First-principles data

Formula  Symmetry  Case  Theory  Remark  Result
Ni4HfMg  F-43m  -  PBEsol  -  near-Fermi-level density of states (DOS, window half-width ≈ 0.2 eV) 0.694 states/eV per atom; isotropic shear modulus μ (Hill approximation) 81.53 GPa; Hill-averaged Young's modulus 211.6 GPa; elastic modulus C11 256.3 GPa; elastic modulus C12 133.2 GPa; elastic modulus C44 98.42 GPa
Pb3CdS4  P-43m  -  PET-OMat-S (machine-learned potential)  -  ΔEf -0.4 eV atom⁻¹
PbMg2GeO4  Cm  -  r²SCAN  -  electron effective mass 1.12 m₀
InZn2Ni  P63/mmc  -  LDA  doubtful: it includes the strain energy of another functional's geometry  ΔEf -0.1 eV atom⁻¹
Ge4SSe2Te  P4/mmm  -  PBEsol  without LO-TO splitting  highest-frequency Γ mode without LO–TO splitting 187 cm-1
InYSe2  Cmme  -  HSE06  -  computed band gap 0.0 eV
L12 Rh3Ta  Pm-3m  -  PET-OMat-S (machine-learned potential)  -  longitudinal wave speed cL in a polycrystal 5.729 km s⁻¹; aggregate shear-wave velocity VS 3.291 km s⁻¹; Debye temperature from elastic wave velocities 443.8 K
Pb4Hf3O10  I4/mmm  -  mTASK  -  computed band gap 3.6 eV
MgSiO3  P21/c  -  r²SCAN  -  shortest Si–neighbor distance in the first coordination shell 1.584 Å; longest center-to-vertex distance in the Si coordination polyhedron 1.681 Å
Mn2FeSi2  Immm  -  HSE06  doubtful: it relaxed to a cell whose proportions differ from the given one's by over 8%  computed band gap 0.0 eV
RuCoSi  P4/nmm  +3% biaxial strain in the (001) plane  SevenNet-l3i5 (machine-learned potential)  -  E_strained − E_unstrained 13.18 meV per atom; mean biaxial stress (tension positive) 5.895 GPa
SnBePb2Te4  P2/m  -  PBEsol  -  Debye temperature from elastic wave velocities 192.7 K
CsCl-type InLa  Pm-3m  -  r²SCAN  -  incompressibility 52 GPa
In2CaSiO6  Cc  -3.6% biaxial strain in the (001) plane, other dimensions held  r2SCAN0  -  computed band gap 5.2 eV
In5SiS4  I4/m  -  PET-OMAD-S (machine-learned potential)  -  incompressibility 61 GPa
Sn3Ge7Si2  Cm  -2% biaxial strain in the (010) plane  LDA  -  computed band gap 0.0 eV